Computed values

ferroelectric Pca2_1 Hf₀.₅Zr₀.₅O₂(001) film sandwiched between Ti-terminated TiN(111) electrodes under short-circuit conditions, 8 cation planes thick, ordered alloy, rock-salt TiN strained to fit the film, abrupt single-domain model, polarization counted from cubic fluorite, with 1/2 O removed and 1/2 F added for each outermost cation at its top interface, polarized away from the top interface, at the interface that the polarization points toward by r2SCAN+rVV10 (remark: not checked against measurements; the film became distorted at an interface; the film reconstructed here) => 2D density of O(film)···Ti(electrode) close contacts 22.7 per nm², min. contact length (film O to electrode Ti) 2.08 angstrom, average length of interfacial contacts between O atoms of the film and Ti atoms of the electrode 2.18 angstrom, 2D density of Hf(film)···Ti(electrode) close contacts 12.6 per nm², min. contact length (film Hf to electrode Ti) 2.86 angstrom, average length of interfacial contacts between Hf atoms of the film and Ti atoms of the electrode 3.27 angstrom